Within HSE06, Sr3Ge2P4 (#14) is found to have a theoretical min. direct gap of 1.55 eV.